Simulation summary

- antimony telluride in Fdd2: HSE06 hybrid DFT calculated band gap E_g 0.51 eV [lab value: Sb2Te3 (phase not stated): band gap = 0.3 eV (thermal gap, slowly crystallized samples; zero gap also reported)]
- Cu4K4SeS3 in Imm2, -1.2% (010) biaxial strain: r2SCAN+D3(BJ)-ATM calculated band gap E_g 0.68 eV